Computed values

| Compound | Space group | Case | Method | Remark | Orbital contribution to the transverse MR ratio (3-axis avg., B·λ = 100 T·nm) [%] | Orbital contribution to the transverse MR ratio (3-axis avg., B·λ = 1000 T·nm) [%] | Orbital Δρ/ρ (B ∥ I, three-axis average, Bℓ = 100 T nm) [%] | Orbital Δρ/ρ (B ∥ I, three-axis average, Bℓ = 1000 T nm) [%] |
|---|---|---|---|---|---|---|---|---|
| rhombohedral MgIr₃Si₇ | R3̄c, #167 | r2SCAN structure | PBEsol + Boltzmann transport with a constant mean free path | not checked against measurements | 1.7 | 28 | 0.89 | 13 |